Formula	Case	Functional	Remark	Mean bond length of peroxide O bound to 2 cations (at the surface) [Å]	Mean Bader charge of peroxide O bound to 2 cations (at the surface) [e]
a free-standing (010) film of 6 cation layers cut from polar orthorhombic (Pca21) HfO2	polar axis c, with 1 × (O added as a peroxide) on each face per 26 Å² cell	r2SCAN+rVV10	not checked against measurements	2.21	-0.69